Computed values

With r²SCAN+rVV10//rev-vdW-DF2, we obtain for the reaction SiH2N(C(CH3)(NCH(CH3)2))(CH(CH3)2)* → iPr-amd* + SiH2* on Co(0001) (iPr-amd: N,N'-diisopropylacetamidinate) (remark: the same calculation in rev-vdW-DF2 missed its lab check; its magnetic state may differ from rev-vdW-DF2's; the barrier may be far too high, as the path may not begin at the reactant's lowest pose; further bonds break past the saddle) a forward barrier Ea,fwd, referenced to the adsorbed reactant of 1.07 eV. With rev-vdW-DF2, we obtain for CH3C(CH)NC(CH3)(O)O* → CH3C(CH)N* + CH3C(O)O* on Cu(111) (remark: this method missed its lab check) a forward barrier Ea,fwd, referenced to the adsorbed reactant of 0.34 eV. With optB88-vdW//rev-vdW-DF2, we obtain for bond scission in Si3H8* giving SiH3SiH2SiH2* + H* on Si-terminated tetragonal MoSi2(112) after adsorption of an additional 16.9 Si atoms nm⁻² (periodic surface cell of 1.24 square nanometres) (remark: the same calculation in rev-vdW-DF2 missed its lab check on clean surfaces' barriers; the surface itself rearranges; the layer rearranges into a lower form than its reference; the layer has a lower arrangement that the search missed; counts from the reactant's rearranged layer) a forward barrier Ea,fwd, referenced to the adsorbed reactant of 0.55 eV and a reverse activation energy relative to the separately adsorbed products of 1.83 eV. With rev-vdW-DF2, we obtain for SiHCl3* decomposition to SiCl3* + H* over Ni/Si-terminated NiSi(111) with 2.6 atoms/nm² of predeposited silicon (periodic surface cell of 1.16 square nanometres) (remark: this method missed its lab check on clean surfaces' barriers) a forward barrier Ea,fwd, referenced to the adsorbed reactant of 0.44 eV, a saddle-point energy with respect to the gaseous reactant of 0.03 eV and a change in transition-state energy from the clean surface, with both energies relative to the gas of 0.14 eV. With optB88-vdW//rev-vdW-DF2, we obtain for the reaction Mo(PhEt)2* → Mo(PhEt)* + PhEt* on Mo(110) precovered with 4.6 H per nm² (1.75 nm² cell, PhEt: ethylbenzene) (remark: the same calculation in rev-vdW-DF2 missed its lab check on clean surfaces' barriers; the path may rise further; only an estimate, as no saddle converged) a forward barrier Ea,fwd, referenced to the adsorbed reactant of 1.13 eV. Calculations on dissociation of adsorbed SiFI2 into SiFI* and I* on Si-terminated NbSi2(10-12) with RPBE//rev-vdW-DF2 (remark: the saddle has no imaginary mode on a rigid slab; the barrier may be too low, as DFT didn't follow the whole path) yield a forward barrier Ea,fwd, referenced to the adsorbed reactant of 0.31 eV. Calculations on the reaction (Cp)* → CHCHCHCHCH* on Ni-terminated δ-Ni2Si(100) (axes b < a < c) with RPBE//rev-vdW-DF2 yield a forward barrier Ea,fwd, referenced to the adsorbed reactant of 1.13 eV. With optB88-vdW//rev-vdW-DF2, we obtain for the reaction SiCl(CH3)2* → SiClCH3* + CH3* on Ni(111) (remark: the same calculation in rev-vdW-DF2 missed its lab check) a forward barrier Ea,fwd, referenced to the adsorbed reactant of 0.62 eV. With optB88-vdW//rev-vdW-DF2, we obtain for the reaction SiH2* → SiH* + H* on Sc/Si-terminated ScSi(010) (axes c < a < b) (remark: the same calculation in rev-vdW-DF2 missed its lab check; the program warned about an electronic state; the barrier may be too low, as DFT didn't follow the whole path) a forward barrier Ea,fwd, referenced to the adsorbed reactant of 0.22 eV. With RPBE//rev-vdW-DF2, we obtain for the elementary step CH2NH* → CH2N* + H* over the silicon-terminated (021) facet of C49-phase TiSi2 (axis convention a < c < b) (remark: the surface itself rearranges) a forward barrier Ea,fwd, referenced to the adsorbed reactant of 1.01 eV. Calculations on the reaction MoH2(Cp)* → MoH2* + (Cp)* on Si-terminated Mo3Si(110) with r²SCAN+rVV10//rev-vdW-DF2 (remark: the same calculation in rev-vdW-DF2 missed its lab check) yield a forward barrier Ea,fwd, referenced to the adsorbed reactant of 2.59 eV. Calculations on the reaction CH3NH2* → CH3NH* + H* on Al-terminated RuAl(100) with r²SCAN+rVV10//rev-vdW-DF2 (remark: the same calculation in rev-vdW-DF2 missed its lab check; the program warned about an electronic state) yield a forward barrier Ea,fwd, referenced to the adsorbed reactant of 1.07 eV. With rev-vdW-DF2, we obtain for the dissociation of adsorbed SiF2CH3 into adsorbed SiFCH3 and adsorbed F on the Ru/Si-terminated (110) surface of CsCl-type RuSi (remark: this method missed its lab check) a forward barrier Ea,fwd, referenced to the adsorbed reactant of 0.76 eV. Calculations on the reaction TaCp(CO)4* → TaCp(CO)3* + CO* on Al-terminated Al3Ta(110) with rev-vdW-DF2 (remark: this method missed its lab check) yield a forward barrier Ea,fwd, referenced to the adsorbed reactant of 0.27 eV and a saddle-point energy with respect to the gaseous reactant of -0.58 eV. Calculations on the bond-breaking step that turns adsorbed CH2C into adsorbed CHC plus hydrogen adatom on Hf/N-terminated HfN(100) with rev-vdW-DF2 (remark: this method missed its lab check; the program warned about an electronic state) yield a forward barrier Ea,fwd, referenced to the adsorbed reactant of 0.34 eV. Calculations on MoONCl* dissociation to MoON* and Cl* on the Mo/N termination of β-Mo2N(001) with optB88-vdW//rev-vdW-DF2 (remark: the same calculation in rev-vdW-DF2 missed its lab check) yield a forward barrier Ea,fwd, referenced to the adsorbed reactant of 0.55 eV. With optB88-vdW//rev-vdW-DF2, we obtain for Al(CH3)3Cl(ads) → Al(CH3)3(ads) + Cl(ads) on the Rh(111) surface (remark: the same calculation in rev-vdW-DF2 missed its lab check; a pose with a barely broken bond is lower; an earlier saddle may be higher; the saddle is mainly another motion than the bond's breaking; further bonds break past the saddle) a forward barrier Ea,fwd, referenced to the adsorbed reactant of 0.39 eV. With rev-vdW-DF2, we obtain for Al(CH3CH(CH2)CH3)2 → Al(CH3CH(CH2)CH3) + CH3CH(CH2)CH3 (all species adsorbed, Al3Sc(111), Al/Sc termination) (remark: this method missed its lab check) a forward barrier Ea,fwd, referenced to the adsorbed reactant of 0.84 eV. Calculations on the reaction chain-C6* → CCCCC* + C* on Al-terminated γ-TiAl(110) (chain-C6: a chain of bare carbon atoms) with rev-vdW-DF2 (remark: this method missed its lab check; the surface itself rearranges; a much lower path may exist) yield a forward barrier Ea,fwd, referenced to the adsorbed reactant of 1.37 eV. With optB88-vdW//rev-vdW-DF2, we obtain for the bond-breaking step that turns adsorbed CH2N into adsorbed HCN plus hydrogen adatom on N/Ti-terminated TiN(100) (remark: the same calculation in rev-vdW-DF2 missed its lab check; the top lies below the separated reactants or products) a forward barrier Ea,fwd, referenced to the adsorbed reactant of 0.87 eV. With rev-vdW-DF2, we obtain for the NiSi2(111) surface reaction SiCl3N(C(CH3)(NCH(CH3)2))(CH(CH3)2) → iPr-amd + SiCl3 (Si termination, all species adsorbed) (iPr-amd: N,N'-diisopropylacetamidinate) (remark: this method missed its lab check; a lower, chelated state may have been missed; the saddle is mainly another motion than the bond's breaking) a forward barrier Ea,fwd, referenced to the adsorbed reactant of 0.74 eV. With rev-vdW-DF2, we obtain for the reaction CCCH2CH(O)CC* → CCCH2CHO* + C2* on W(110) (remark: this method missed its lab check; the barrier may be too low, as DFT didn't follow the whole path) a forward barrier Ea,fwd, referenced to the adsorbed reactant of 0.69 eV. Calculations on Ru(CO)2* → Ru(CO)* + CO* on Ru(10-11) with r²SCAN+rVV10//rev-vdW-DF2 (remark: the same calculation in rev-vdW-DF2 missed its lab check) yield a forward barrier Ea,fwd, referenced to the adsorbed reactant of 0.43 eV. Calculations on dissociation of adsorbed SiHCH3 into SiCH3* and H* on Si-terminated TaSi2(10-12) with optB88-vdW//rev-vdW-DF2 (remark: the same calculation in rev-vdW-DF2 missed its lab check; the surface itself rearranges) yield a forward barrier Ea,fwd, referenced to the adsorbed reactant of 0.21 eV. Calculations on NH2NH(ads) → NHNH(ads) + H(ads) on the Ir(111) surface with optB88-vdW//rev-vdW-DF2 (remark: the same calculation in rev-vdW-DF2 missed its lab check) yield a forward barrier Ea,fwd, referenced to the adsorbed reactant of 1.08 eV. With rev-vdW-DF2, we obtain for CHNH2(ads) → NH2(ads) + CH(ads) on PtSi(011) with Si termination, axes b < a < c (remark: this method missed its lab check) a forward barrier Ea,fwd, referenced to the adsorbed reactant of 1.20 eV. Calculations on the reaction acac* → CH3CCHC(CH3)O* + O* on Co/Si-terminated CoSi(100) (acac: acetylacetonate) with r²SCAN+rVV10//rev-vdW-DF2 (remark: the same calculation in rev-vdW-DF2 missed its lab check; the barrier may be too low, as DFT didn't follow the whole path; the slab's lower magnetic state isn't used) yield a forward barrier Ea,fwd, referenced to the adsorbed reactant of 0.86 eV. Calculations on the reaction Al(C2H5)2(Cp)* → Al(C2H5)2* + (Cp)* on Al-terminated θ-CuAl2(001) with optB88-vdW//rev-vdW-DF2 (remark: the same calculation in rev-vdW-DF2 missed its lab check) yield a forward barrier Ea,fwd, referenced to the adsorbed reactant of 0.18 eV and a saddle-point energy with respect to the gaseous reactant of -0.97 eV. With r²SCAN+rVV10//rev-vdW-DF2, we obtain for the reaction CH3CH* → CH3C* + H* on Al/Ni-terminated NiAl(110) (remark: the same calculation in rev-vdW-DF2 missed its lab check) a forward barrier Ea,fwd, referenced to the adsorbed reactant of 0.32 eV. With r²SCAN+rVV10//rev-vdW-DF2, we obtain for the bond-breaking step that turns adsorbed AlClI into adsorbed AlCl plus iodine adatom on Al/Rh-terminated RhAl(110) (remark: the same calculation in rev-vdW-DF2 missed its lab check; a pose with a barely broken bond is lower; DFT didn't follow the whole path) a forward barrier Ea,fwd, referenced to the adsorbed reactant of 0.00 eV. With RPBE//rev-vdW-DF2, we obtain for the dissociation of adsorbed CH2NC to adsorbed CH2 and CN on N-terminated ε-TaN(10-11) a forward barrier Ea,fwd, referenced to the adsorbed reactant of 1.01 eV. With r²SCAN+rVV10//rev-vdW-DF2, we obtain for the surface reaction CH3NC(CH2)NCH3* → CH3NC(CH2)NCH2* + H* on the Si-terminated MnP-type RhSi(011) surface (axes b < a < c) (remark: the same calculation in rev-vdW-DF2 missed its lab check) a forward barrier Ea,fwd, referenced to the adsorbed reactant of 1.02 eV.